Simulation summary

- Al₃BP₃As (Pmm2), (010) slab, 9.3 Å thick layer: DFT-HSE06 calculated smallest valence-to-conduction band gap at the same k-point 1.492 eV
- CdO, (10-10) film, about 13 Å thick: DFT-HSE06 calculated smallest valence-to-conduction band gap at the same k-point 1.286 eV
- CdHg2STe2 (Imm2), (100) surface, 11.2 Å film: HISS+SOC calculated smallest valence-to-conduction band gap at the same k-point 1.285 eV
- Al₃B₅N₅P₃ (Cm), freestanding sheet, 2-layer stack: HSE06+D3(BJ) (remark: doubtful: the cell may not be fully relaxed) calculated smallest valence-to-conduction band gap at the same k-point 2.817 eV
- zinc telluride (P6₄22), (112̄0) slab, 5.0 Å thick layer: HISS calculated smallest valence-to-conduction band gap at the same k-point 2.216 eV; vs observed: bulk ZnTe (cubic, F-43m): band gap = 2.2 eV (298 K)
- FeSbSe (P2₁/c), (010) slab, 6.0 Å thick layer: WC (remark: doubtful: the gap is so narrow that the bands may be crossed or inverted) calculated smallest valence-to-conduction band gap at the same k-point 0.218 eV
- ZrGeSeTe3 (Cmc21), sheet, 2 layers: HSE06+D3 calculated smallest valence-to-conduction band gap at the same k-point 1.421 eV
- MoNCl3 (P-1): DFT-HSE06 calculated smallest valence-to-conduction band gap at the same k-point 2.712 eV
- Cd₂OS (Cm), (010) slab, 9.7 Å thick layer: HISS calculated smallest valence-to-conduction band gap at the same k-point 2.529 eV
- Fr2TlRhF6 (Fm-3m), (110) surface, 9.8 Å film: DFT-HSE06 calculated smallest valence-to-conduction band gap at the same k-point 3.482 eV
- ScAsTe (Pnma): DFT (LDA) (remark: doubtful: the gap is so narrow that the bands may be crossed or inverted) calculated smallest valence-to-conduction band gap at the same k-point 0.230 eV
- ordered Cd₀.₅Zn₀.₅S (I4̄2d), (110) slab, 6.0 Å thick layer: vdW-DF-cx calculated smallest valence-to-conduction band gap at the same k-point 2.257 eV
- Al₂C (P6₃/mmc), (101̄0) slab, 13.5 Å thick layer: DFT-HSE06 (remark: doubtful) calculated smallest valence-to-conduction band gap at the same k-point 0.692 eV
- Rb₃BAs₂ (C2/c): HISS calculated smallest valence-to-conduction band gap at the same k-point 2.570 eV
- NaLiTe (P4/nmm), (100) slab, 6.7 Å thick layer: sX-LDA calculated smallest valence-to-conduction band gap at the same k-point 2.039 eV
- Cd₂ZnSeTe₂ (Cmc2₁), (100) slab, 19.8 Å thick layer: sX-LDA calculated smallest valence-to-conduction band gap at the same k-point 1.775 eV